When intermetallic Ta₂CrMn in #225 is calculated with HSE06 hybrid DFT, the cell volume per atom is 14 Å³/atom. When Ga₄Al₂N₅Sb in #8 is calculated with DFT (PBEsol), the cell volume per atom is 14 Å³/atom. When PbMg₇S₆Se₂ in #156 is calculated with DFT (PBEsol), the cell volume per atom is 25 Å³/atom. When the strontium manganese arsenide SrMnAs in #129 (under an applied pressure of 4.5 GPa) is calculated with HSEsol (remark: doubtful: it relaxed to a cell whose proportions differ from the given one's by over 8%), the cell volume per atom is 22 Å³/atom.